Computed values

Boltzmann equation in r²SCAN+rVV10 run on Cu2CdSnTe3S [Cm] finished: coherence fraction κC/(κP + κC) at 300 K from r2SCAN BTE calculations = 1.82 %, ratio of maximum to minimum directional lattice thermal conductivity at 300 K from the Boltzmann transport equation with the r2SCAN functional = 1.34, lowest principal lattice thermal conductivity at 300 K from the phonon Boltzmann equation with r2SCAN force constants = 3.30 W/(m·K), average relative linewidth ⟨Γ/ω⟩ at 300 K from the r2SCAN phonon Boltzmann equation = 2.14 %, direction-averaged lattice thermal conductivity κL at 300 K from dispersion-corrected r2SCAN = 3.93 W/(m·K)
Boltzmann equation in r²SCAN+rVV10 run on CdZn3Te4 [P-43m] finished: coherence fraction κC/(κP + κC) at 300 K from r2SCAN BTE calculations = 1.53 %, ratio of maximum to minimum directional lattice thermal conductivity at 300 K from the Boltzmann transport equation with the r2SCAN functional = 1.00, lowest principal lattice thermal conductivity at 300 K from the phonon Boltzmann equation with r2SCAN force constants = 7.75 W/(m·K), average relative linewidth ⟨Γ/ω⟩ at 300 K from the r2SCAN phonon Boltzmann equation = 1.19 %, lattice thermal conductivity (κxx + κyy + κzz)/3 at 300 K (r2SCAN, BTE) = 7.75 W/(m·K)
Boltzmann equation in r²SCAN+rVV10 run on Al2BiSb [I-42d] finished: coherence fraction κC/(κP + κC) at 300 K from r2SCAN BTE calculations = 0.51 %, ratio of maximum to minimum directional lattice thermal conductivity at 300 K from the Boltzmann transport equation with the r2SCAN functional = 1.12, lowest principal lattice thermal conductivity at 300 K from the phonon Boltzmann equation with r2SCAN force constants = 16.86 W/(m·K), average relative linewidth ⟨Γ/ω⟩ at 300 K from the r2SCAN phonon Boltzmann equation = 0.27 %, lattice thermal conductivity (κxx + κyy + κzz)/3 at 300 K (r2SCAN, BTE) = 18.25 W/(m·K)
Boltzmann equation in r²SCAN run on InAlSb2 [P-4m2] finished: coherence fraction κC/(κP + κC) at 300 K from r2SCAN BTE calculations = 0.21 %, ratio of maximum to minimum directional lattice thermal conductivity at 300 K from the Boltzmann transport equation with the r2SCAN functional = 1.29, smallest principal value of the lattice thermal conductivity tensor at 300 K calculated with the r²SCAN functional = 14.2 W/(m·K), average relative linewidth ⟨Γ/ω⟩ at 300 K from the r2SCAN phonon Boltzmann equation = 0.51 %, lattice thermal conductivity (κxx + κyy + κzz)/3 at 300 K (r2SCAN, BTE) = 17.05 W/(m·K)
Boltzmann equation in r²SCAN run on LiTa3O8 [P21/c] finished: coherence fraction κC/(κP + κC) at 300 K from r2SCAN BTE calculations = 16.91 %, ratio of maximum to minimum directional lattice thermal conductivity at 300 K from the Boltzmann transport equation with the r2SCAN functional = 1.48, lowest principal lattice thermal conductivity at 300 K from the phonon Boltzmann equation with r2SCAN force constants = 2.68 W/(m·K), average relative linewidth ⟨Γ/ω⟩ at 300 K from the r2SCAN phonon Boltzmann equation = 2.77 %, r2SCAN direction-averaged lattice thermal conductivity κL at 300 K = 3.28 W/(m·K)
Boltzmann equation in r²SCAN run on CdZn3O4 [P3m1] finished: coherence fraction κC/(κP + κC) at 300 K from r2SCAN BTE calculations = 1.00 %, ratio of maximum to minimum directional lattice thermal conductivity at 300 K from the Boltzmann transport equation with the r2SCAN functional = 2.14, lowest principal lattice thermal conductivity at 300 K from the phonon Boltzmann equation with r2SCAN force constants = 7.17 W/(m·K), average relative linewidth ⟨Γ/ω⟩ at 300 K from the r2SCAN phonon Boltzmann equation = 1.20 %, r2SCAN direction-averaged lattice thermal conductivity κL at 300 K = 12.61 W/(m·K)
Boltzmann equation in r²SCAN+rVV10 run on RbAuS3 [C2/c] finished: coherence fraction κC/(κP + κC) at 300 K from r2SCAN BTE calculations = 25.48 %, ratio of maximum to minimum directional lattice thermal conductivity at 300 K from the Boltzmann transport equation with the r2SCAN functional = 2.91, lowest principal lattice thermal conductivity at 300 K from the phonon Boltzmann equation with r2SCAN force constants = 0.34 W/(m·K), average relative linewidth ⟨Γ/ω⟩ at 300 K from the r2SCAN phonon Boltzmann equation = 7.25 %, lattice thermal conductivity (κxx + κyy + κzz)/3 at 300 K (r2SCAN, BTE) = 0.57 W/(m·K)
Boltzmann equation in r²SCAN run on Cu2ZnSiTe2S2 [C2] finished: coherence fraction κC/(κP + κC) at 300 K from r2SCAN BTE calculations = 1.32 %, lattice thermal conductivity anisotropy κ_max/κ_min at 300 K (r2SCAN) = 1.05, smallest principal value of the lattice thermal conductivity tensor at 300 K calculated with the r²SCAN functional = 5.79 W/(m·K), mean fractional phonon linewidth ⟨Γ/ω⟩ at T = 300 K from r²SCAN = 2.4 %, lattice thermal conductivity (κxx + κyy + κzz)/3 at 300 K (r2SCAN, BTE) = 5.93 W/(m·K)